| formula | symmetry | case | theory | result |
|---|---|---|---|---|
| Pt2ZnGe2 | P-3m1 | (10-10) facet, slab thickness = 11.2 Å | r2SCAN | E_vac − E_F 4.8 eV |
| CaYRh4Sn2 | P-6m2 | (11-20) surface, 4.4 Å film | r2SCAN+SOC | density of states N(E) averaged over approximately E_F ± 0.2 eV 0.808 states/eV per atom |